chalcopyrite cadmium tin phosphide in No. 122, substitutional erbium impurity at the tin site, substitution level 1/8; HSE06 (remark: doubtful); calculated widest gap near the Fermi level: 1.384 eV; net spin moment of the cell: 2.75 μB; largest spin moment on one atom: 2.969 μB [measured: undoped CdSnP2 (I-42d): band gap = 1.23 eV (77 K, direct, A transition, photoluminescence)]